DFT results

| Crystal | Space group | Method | Remark | Energy relative to the composition-weighted average of Ag2B2S3Se and Ag2B2Te3Se in their C2 forms [meV atom⁻¹] |
|---|---|---|---|---|
| ordered AgBTeS0.5Se0.5 | No. 5 | r2SCAN | doubtful: the cell and its end members may not have kept one structure | 3.625 |